Simulation summary

dissociation of SiBrI₂* into SiI₂* and Br* on the Si-terminated TiSi(210) surface (lattice parameters b < c < a) / optB88-vdW//rev-vdW-DF2 (remark: not checked against measurements; a bond is so stretched that an adsorbate may be little more than its pieces) / reaction energy at infinite separation of the adsorbed species: -0.22 eV
gas-phase dissociative ionization e⁻ + AlCl2(NHMe) → AlCl2 + NHMe⁺ (rearranged) + 2 e⁻ / CCSD(T)//ωB97X-D3(BJ) (remark: not checked against measurements) / thermochemical onset at 0 K: 10.28 eV
gaseous Mo(CO)5(OH2)⁻, doublet, in loosely held pieces, anion of: aquapentacarbonylmolybdenum / ωB97X-D3(BJ) / Mo Hirshfeld charge: 0.13 e / Hirshfeld ρ_s(Mo): 0.28
gaseous TaFCl2, name: dichlorofluorotantalum / ωB97M-V//ωB97X-D3(BJ) (remark: a ground state's spin is unsure; spin-contaminated) / Ta 5d component of the MO emptied upon vertical ionization: 67 % / Ta 6s component of the MO emptied upon vertical ionization: 28 % / root-mean-square orbital radius r_rms of the electron removed by vertical ionization: 1.5 Å
gas-phase reaction GaCl(NMe2)2 → GaCl(NMe2) + NMe2 / ωB97M(2)//PBE0-D3(BJ) (remark: not checked against measurements) / bond strength as the dissociation enthalpy at T = 298 K: 312.7 kJ/mol
Si-substituted perovskite SrTiO₃ (1 Si on Ti sites per 8 formula units), equilibrium R3̄ lattice, pseudocubic axes a, b, c from shortest to longest / PBEsol (remark: the same calculation in PBEsol on the r2SCAN+rVV10 structure missed its lab check) / optical dielectric constant along the a axis: 6.05 / clamped-ion permittivity along the b axis: 6.05 / optical dielectric constant along the c axis: 6.05
O vacancy with added H and F near the a-HfO₂/a-In₃GaZn₂O₈ interface, within non-crystalline In₃GaZn₂O₈, 0.5 Å from interface no. 1 / HISS (remark: one site in one model; shallow levels aren't counted) / energetically favored charge state with the Fermi level at the top of the valence band of amorphous In₃GaZn₂O₈: 2 e / charge state of lowest formation energy at the conduction band minimum of amorphous In₃GaZn₂O₈: 0.00 e
AlN(101̄0) fully covered with Al-OH and N-H groups (one OH per top Al, one H per top N), Si atom (in Cl3Si; bonded to 3 Cl, and to O of the surface) of reacted SiCl4 (split into Cl3Si (on O) and Cl (with no bond to the surface)), coverage 1.08 × 10¹⁴ cm⁻² / r2SCAN on r2SCAN+rVV10 geometries (remark: the surface is metastable, as it has a lower form; other products may be lower) / initial-state Bader charge of Si (no core hole): 3.00 e / Q_Bader of Si (final state, incl. core-hole charge): 2.67 e / Bader electrons gained by the adsorbate upon core-hole creation (overestimates the charge transfer): 0.25
cleavage of chlorine from surface-bound AlCl₄, with AlCl₃ and Cl both staying adsorbed, on RuAl(100) terminated by aluminum / RPBE//rev-vdW-DF2 / intrinsic activation energy of the surface step, from the adsorbed reactant: 0.16 eV
In at the Σ7 (21-30)[0001] symmetric tilt grain boundary in hcp Ru, substituting for Ru 2.7 Å from the boundary plane, one solute atom per 0.61 nm² / r²SCAN (remark: this method missed its lab check) / solute binding energy relative to a substitutional site in bulk Ru, negative if bound: -0.98 eV
InP (F-43m) with Si on 3.7% of the P sites (7.3×10²⁰ cm⁻³), periodic array of neutral dopants, at the undoped r2SCAN+rVV10 lattice, no spin-orbit coupling / LAK on r2SCAN geometries (remark: the same calculation in HSE06 missed its lab check) / calculated doping-induced band gap change between the host-like band edges: -0.128 eV
zinc-blende InP in F-43m, Si on P's site, charge -1, no free-carrier scattering, 1e20 defects/cm³, 300 K, relaxation-time approximation / r2SCAN + T-matrix and Boltzmann transport (remark: this method missed its lab check on dopants that give free carriers; the defect's scattering is probably a little low; the change in the bonds probably reaches beyond the atoms calculated) / frequency at which the cumulative κ_L reaches 50% of its total: 1.4 THz / phonon mean free path at 50% cumulative thermal conductivity: 560 nm